Computed values

Within binary-encounter-Bethe (BEB) theory on G0W0 levels//ωB97X-D3(BJ), gaseous GaMeCl (name: chloro(methyl)gallium) (remark: this method missed its lab check) is found to have a maximum total EI cross section of 10.0 Å².